α-aluminium oxide (space group R3̄c, no. 167), Zr replacing Al (Zr_Al), charge 0, spin 1/2, about C1 symmetry, nucleus: Al with 6 O at 1.80 to 2.00 Å, 3.25 Å from the atom with the most spin / r2SCAN on HSE06 geometries / ²⁷Al quadrupolar coupling constant -4.32 MHz / atomic spin population (Voronoi partitioning) 0.006 electrons